{"compound": "Zn3Mo2O9", "space_group": "P21/m", "method": "DFT-r2SCAN", "formation energy [eV/atom]": -1.9}